Computed values

Calculations on AlGe2Sn [Pmm2] with PBEsol yield a formation energy of 0.15 eV/atom.